HSE06 gives Mg/Si co-substituted wurtzite Al₀.₇₅Sc₀.₂₅N with cation-site fractions of 2.08% Mg and 2.08% Si (zero stress, one Al₃₄Sc₁₂SiMgN₄₈ special quasirandom structure (SQS)) an ε⊥^S (static, E ⊥ c) of 8.92 and a static dielectric constant parallel to c at constant strain, ε∥^S of 11.80.

LDA gives w-AlN with 6.25% O on the anion sublattice and 2.08% compensating vacancies on the cation sublattice (+1% biaxially strained (0001) film, modeled with a cell of Al₄₇N₄₅O₃) (remark: not checked against measurements) an ε⊥^S (static, E ⊥ c) of 8.00 and a static dielectric constant parallel to c at constant strain, ε∥^S of 9.94.